We ran harmonic transition-state theory on optB88-vdW//rev-vdW-DF2 on the reaction Rh(hfac)* → Rh(CF3C(O)CC(CF3)O)* + H* on Rh(111) (hfac: hexafluoroacetylacetonate) (remark: the same calculation in rev-vdW-DF2 missed its lab check on barriers) and found that its log10 of the forward rate constant in s⁻¹ (200 °C) is 2.5, its log10 of the forward rate constant in s⁻¹ (300 °C) is 4.3, its log10 of the forward rate constant in s⁻¹ (400 °C) is 5.7 and its log10 of the backward rate constant in s⁻¹ (300 °C, per site at unit coverages) is 4.1.